Calculations on ordered Si-for-N substitution (1 per 8 N sites) in aluminum nitride (P63mc) (wurtzite-type, uncharged Al8N7Si cell in space group P3m1, [0001] tensile loading with all other stresses relaxed to zero) with r2SCAN (remark: run without spin, though a magnetic state lies lower at the highest stress) yield a [2-1-10] lateral strain at a longitudinal tensile strain of 10.4% of -1.6 %, a [2-1-10] lateral strain at a longitudinal tensile strain of 10.7% of -1.6 % and a [2-1-10] lateral strain at a longitudinal tensile strain of 11% of -1.6 %.
With PBE0-D3(BJ)//ωB97X-D3(BJ), we obtain for the gas-phase ion-pair formation e⁻ + GeMeF3 → GeF3⁻ + CH3⁺ + e⁻ (remark: not checked against measurements) a 0 K thermochemical limit for the reaction of 9.91 eV.
Calculations on the reaction [C4H4N]* + HfCl4 → Cl* + [C4H4N]HfCl3 at a full inhibitor layer of pyrrole (bound by pyrrole + OH* → C4H4N* + H2O; 3.3 per nm²) on a-HfO2 with a surface OH coverage of 6.7 per nm² (10 Pa gas pressure, 1.19 nm² cell) with transition-state theory on ωB97M-V//r2SCAN+rVV10 (remark: not checked against measurements; in the adsorbed product the ligand only bridges to the surface; one patch of a glass that a learned potential made; other bonds change too; with estimated vibrations) yield an Arrhenius activation energy for product desorption into the gas phase at 250 °C of 0.93 eV and a log10 of the desorption rate constant of the gaseous product in s⁻¹ at 250 °C of 10.3.
Calculations on a C atom (bonded to 2 H and O, and to Ni of the surface) of intact adsorbed HCHO on bare NiAl(110) (coverage 1.08 per nm²) with PBEsol ΔSCF on r2SCAN+rVV10 geometries (remark: its lab check passed, but had no case like this) yield a C 1s binding energy (referenced to the Fermi level, calibrated to one measured line) of 284.53 eV.